r2SCAN+rVV10 run on In2AlAsSe3 (Cm), at 300 K finished: frequency below which heat is carried (50%) = 38 cm-1, frequency below which heat is carried (90%) = 85 cm-1
DFT (r2SCAN) run on monoclinic Sm₂(CN₂)₃ (C2/m), evaluated at temperature T = 300 K finished: frequency below which heat is carried (50%) = 66 cm-1, frequency below which heat is carried (90%) = 150 cm-1
r2SCAN and r2SCAN+rVV10 run on SrCaMgSbP (Cmc21) (remark: signs depend on the cell's orientation) finished: ions' part of the Pockels coefficient (r33) = 2.11 pm/V, ions' part of the Pockels coefficient (r42) = -0.30 pm/V, ions' part of the Pockels coefficient (r51) = 0.15 pm/V, ions' part of the Pockels coefficient (r13) = -0.09 pm/V, ions' part of the Pockels coefficient (r23) = 0.58 pm/V
r2SCAN+rVV10 run on orthorhombic PdPS (Pbcn), evaluated at temperature T = 600 K finished: cubic forces at classical thermal displacements percent of harmonic = 20, four phonon percent of heat carrying phonons scattering = 11, tunnelling percent of conductivity = 1